Calculations on W3MoGeSi7 (space group Imm2, No. 44) with DFT-PBE yield a N(E) within ~0.4 eV of EF of 0.136 states/eV per atom.

Calculations on rhombohedral Bi (space group R-3m, No. 166) with DFT-PBE (remark: doubtful) yield a N(E) within ~0.4 eV of EF of 0.162 states/eV per atom.

Calculations on IrPt7Si8 (space group Pm, No. 6) with DFT-PBE yield a N(E) within ~0.4 eV of EF of 0.241 states/eV per atom.

With DFT-PBE, we obtain for Zr2Ti4NbN7 (space group R-3m, No. 166) (+1.5% equibiaxial strain in (0001)) a N(E) within ~0.4 eV of EF of 0.415 states/eV per atom, a total energy per atom referenced to zero strain of 6.515 meV atom⁻¹ and a mean in-plane normal stress in the tension-positive convention of 6.624 GPa.

With r2SCAN+rVV10, we obtain for Cd3Ga8 (space group Immm, No. 71) a N(E) within ~0.4 eV of EF of 0.329 states/eV per atom.

With DFT-PBE, we obtain for HfZr3Se8 (space group Cmmm, No. 65) a N(E) within ~0.4 eV of EF of 0.412 states/eV per atom.

With DFT-PBE, we obtain for Pt8Bi2Te (space group P4/mmm, No. 123) a N(E) within ~0.4 eV of EF of 0.424 states/eV per atom.

With PW91, we obtain for Zr2TaCo2Si3 (space group Cmc21, No. 36) (+0.8% equibiaxial strain in (001)) a N(E) within ~0.4 eV of EF of 0.651 states/eV per atom.

With DFT-PBE, we obtain for TaNb3N4 (space group C2, No. 5) (C2 ordering, 44% unlike pairs) a N(E) within ~0.4 eV of EF of 0.108 states/eV per atom.

Calculations on MnFeNi2 (space group Pmmm, No. 47) (+2% equibiaxial strain in (001)) with DFT-r2SCAN yield a N(E) within ~0.4 eV of EF of 0.593 states/eV per atom and a highest spin magnetic moment among all atomic sites of 3.543 μB.

Calculations on HfVN2 (space group P4/mmm, No. 123) (ferromagnetic) with DFT-PBE yield a N(E) within ~0.4 eV of EF of 0.658 states/eV per atom, a spin polarization around the Fermi energy of 38.51 % and a highest spin magnetic moment among all atomic sites of 1.028 μB.

Calculations on Pt2Se3Te (space group P-3m1, No. 164) (+2% biaxial (0001) strain at constant perpendicular cell length) with PBE+D3(BJ) yield a N(E) within ~0.4 eV of EF of 0.323 states/eV per atom, a total energy per atom referenced to zero strain of 11.95 meV atom⁻¹ and a mean in-plane normal stress in the tension-positive convention of 4.476 GPa.

Calculations on Re2SeTe3 (space group P21/m, No. 11) with DFT-r2SCAN yield a N(E) within ~0.4 eV of EF of 0.507 states/eV per atom.

With DFT-PBE, we obtain for WTi2VO8 (space group C2/m, No. 12) a N(E) within ~0.4 eV of EF of 0.464 states/eV per atom, a spin polarization around the Fermi energy of 50.75 % and a highest spin magnetic moment among all atomic sites of 1.764 μB.

With DFT-PBE, we obtain for fcc VH2 a N(E) within ~0.4 eV of EF of 0.514 states/eV per atom and a maximum phonon frequency at Γ (simulation cell) of 1414 1/cm.

With DFT-PBE, we obtain for Li13Sn5 (space group P-3m1, No. 164) (uniaxial [1-100] strain of +1.6%) a N(E) within ~0.4 eV of EF of 0.190 states/eV per atom.

With DFT (LDA), we obtain for WAsI (space group Pm, No. 6) a N(E) within ~0.4 eV of EF of 0.508 states/eV per atom.

Calculations on PtNi3Ge2Si2 (space group Pm, No. 6) (uniaxial strain ∥ [010]: +1%, transverse dimensions constant) with DFT-PBE yield a N(E) within ~0.4 eV of EF of 0.307 states/eV per atom.

With vdW-DF-cx, we obtain for MnNiS2 (space group R-3m, No. 166) a N(E) within ~0.4 eV of EF of 0.597 states/eV per atom, a spin polarization around the Fermi energy of 0.67 % and a highest spin magnetic moment among all atomic sites of 3.440 μB.

With DFT-PBEsol, we obtain for HfWO4 (space group Pc, No. 7) (uniaxial [001] strain of +2%) a N(E) within ~0.4 eV of EF of 0.348 states/eV per atom.

Calculations on SnGeBi4Te8 (space group C2/m, No. 12) with DFT-PBEsol yield a N(E) within ~0.4 eV of EF of 0.448 states/eV per atom.

With DFT-PBEsol, we obtain for VMoN2 (space group P-3m1, No. 164) a N(E) within ~0.4 eV of EF of 0.480 states/eV per atom.

With DFT-PBEsol, we obtain for SnSb (space group P-6m2, No. 187) a N(E) within ~0.4 eV of EF of 0.540 states/eV per atom.

Calculations on Ti3NbCo12 (space group Cmmm, No. 65) (-2.25% biaxial (010) strain at constant perpendicular cell length) with DFT-PBEsol yield a N(E) within ~0.4 eV of EF of 1.178 states/eV per atom, a total energy per atom referenced to zero strain of 22.98 meV atom⁻¹ and a mean in-plane normal stress in the tension-positive convention of -15.06 GPa.

With vdW-DF-cx, we obtain for NbVO4 (space group I41md, No. 109) a N(E) within ~0.4 eV of EF of 0.406 states/eV per atom, a spin polarization around the Fermi energy of 75.39 % and a highest spin magnetic moment among all atomic sites of 1.566 μB.

Calculations on Ca2TaO4 (space group Cmce, No. 64) with optB88-vdW yield a N(E) within ~0.4 eV of EF of 0.361 states/eV per atom.

With DFT-PBEsol, we obtain for TiVO4 (space group Pmn21, No. 31) (with the lattice vectors of TiMnO4) a N(E) within ~0.4 eV of EF of 0.318 states/eV per atom, a spin polarization around the Fermi energy of 90.16 % and a highest spin magnetic moment among all atomic sites of 0.760 μB.

With DFT (LDA), we obtain for CuO (space group P63/mmc, No. 194) (external pressure of 1 GPa) (remark: doubtful: it relaxed to a cell whose proportions differ from the given one's by over 8%) a N(E) within ~0.4 eV of EF of 0.946 states/eV per atom.

Calculations on Sn4SeTe7 (space group Pm, No. 6) (with the lattice vectors of W4SeTe7) with DFT (LDA) yield a N(E) within ~0.4 eV of EF of 0.424 states/eV per atom.

With LAK, we obtain for In4AlGaN3P3 (space group P3m1, No. 156) a N(E) within ~0.4 eV of EF of 0.055 states/eV per atom.

With r2SCAN+rVV10, we obtain for TaGe2Sb (space group P3m1) (on the lattice of VGe2Sb) a N(E) within ~0.4 eV of EF of 0.503 states/eV per atom.

With DFT-PBEsol, we obtain for MnAuNiIn (space group P4/nmm, No. 129) a N(E) within ~0.4 eV of EF of 0.518 states/eV per atom, a spin polarization around the Fermi energy of -15.19 %, a highest spin magnetic moment among all atomic sites of 3.631 μB and a ΔE vs. F-43m order of 12.35 meV atom⁻¹.